crystal & symmetry & case & method & remark & result \\
\hline
Nb6MnRh & Pm-3 & (100) surface, ending in Nb2Mn over Nb and, on the other side, ending in Nb over Nb2Rh & DFT-r2SCAN & - & mean surface energy 2.55 J/m²; mean tensile surface stress averaged over directions 2.7 N/m \\
Si3N4 & - & P migration by the interstitial mechanism, β-phase, charge -1 & RPA+ on HSE06's orbitals & this method missed its lab check & migration barrier (along [0 0 1]) 0.64 eV \\
orthorhombic calcium yttrium sulfide CaY2S4 & Pnma & F_{S} defect, Wyckoff 4c, x = 0.03, y = 0.25, z = 0.88, in the chemical potential limit that most favors the defect & r²SCAN with HSE06 band edges & further charges may be stable & formation energy with Fermi level at valence band top (charge +1) -1.33 eV; formation energy with Fermi level at valence band top (charge 0) 1.10 eV \\
monoclinic calcium yttrium gold telluride CaYAuTe3 & P21/m & (100) surface, outermost layer Te, subsurface Au, from the bulk band edges & DFT-HSE06 & - & ionization energy 5.73 eV \\
rhombohedral barium gallium oxide Ba6Ga5O & R-3c & (10-14) surface, outermost layer Ba, subsurface Ba and 2 Ga & DFT-r2SCAN & - & surface energy 0.55 J/m2 \\
tetragonal silver magnesium gallium sulfide AgMg2GaS4 & I-42m & Al_{Mg} defect, in the growth limit that most favours this defect & r²SCAN with HSE06 band edges & further charges may be stable & formation energy with Fermi level in mid gap 0.19 eV \\
tetragonal ZrSiS & P4/nmm & - & DFT-r2SCAN & - & formation energy -1.36 eV/atom \\
hexagonal tin niobium sulfide SnNbS2 & P63/mmc & (10-11) surface, outermost layer half a plane of Sn, subsurface S & DFT-r2SCAN & - & surface energy 1.05 J/m2 \\